{"formula": "orthorhombic K4BiSbO5", "sg": "Amm2", "xc": "GGA-PBE", "mean distance from Bi to its 2 nearest neighbours [Å]": 2.077}